Simulation summary

Q: What does HSE06 give for antisite tellurium on the cadmium sublattice in ZnCd3Te4 [P-43m]?
A: The (2+/+) CTL above the VBM is 0.24 eV, the (2+/+) CTL below the CBM is 1.47 eV, the (+/0) CTL above the VBM is 0.47 eV, the donor ionization energy (+/0) is 1.25 eV, the (0/2-) CTL above the VBM is 1.47 eV and the (0/2-) CTL below the CBM is 0.25 eV.